When a two-dimensional crystal of Bi1 Sb1 Te3 is calculated with PBE, the mean electron effective mass is 0.09 m_e. When Cu2O [Pn-3m] (+2.4% biaxial strain in the (001) plane, other dimensions held) is calculated with MS2, the mean electron effective mass is 0.96 m_e. Experimentally, unstrained Cu2O (Pn-3m) has an electron mass of 0.96 m_e. When Ag3 Cu3 N2 [P-4m2] is calculated with LDA, the mean electron effective mass is 0.62 m_e. We ran PW91 on NaLiTaNbO6 [R3] and found that its mean electron effective mass is 1.28 m_e. When Mg1 O6 Sn2 Zn1 [R3] (same cell size and shape as MgZnGe2O6) is calculated with PBE, the mean electron effective mass is 0.30 m_e. We ran PBEsol on SiO2 [P6222] (-1% biaxial strain in the (10-10) plane) and found that its mean electron effective mass is 0.52 m_e. Experimentally, SiO2 (amorphous) has an electron mass of 0.5 m_e (film, tunnelling effective mass, thermally grown thin oxide, Fowler-Nordheim tunnelling). We ran optB88-vdW on Mo3 S8 W1 [P-6m2] (+1.5% axial strain in the [11-20] direction) (remark: doubtful) and found that its mean electron effective mass is 0.62 m_e. We ran LDA+U on La1 Li1 O6 Ti2 [Pmm2] (remark: doubtful) and found that its mean electron effective mass is 0.90 m_e. We ran PBEsol on TiO2 (titania) [P6222] and found that its mean electron effective mass is 1.15 m_e. As measured, TiO2 (anatase, I41/amd) has an electron mass of 1 m_e (single crystal). When HfZr2TiO8 [I-4] is calculated with PBEsol (remark: doubtful), the mean electron effective mass is 2.75 m_e. We ran rVV10 on Mo1 Se7 Te1 W3 [Cm] (+2.25% shear, axes [001] and [010]) (remark: doubtful: the k-points may have missed a band edge, or a crossing of bands) and found that its mean electron effective mass is 0.60 m_e. We ran PBE on H2 La1 O4 Y1 [Pm] and found that its mean electron effective mass is 0.54 m_e. We ran PBEsol on Ba1 Hf1 O6 Sn1 Sr1 [Pmmm] and found that its mean electron effective mass is 0.35 m_e. When Ga8 S3 Se5 [Cm] is calculated with LDA, the mean electron effective mass is 0.14 m_e. When LiNbCl6 [R-3] is calculated with revTPSS, the mean electron effective mass is 1.58 m_e. We ran GFN1-xTB (tight binding) on 21R-SiC [R3m] (-1.6% biaxial strain in the (0001) plane) and found that its mean electron effective mass is 0.57 m_e. Experiment gives unstrained SiC (alpha, wurtzite, P63mc) an electron mass of 0.6 m_e (300 K).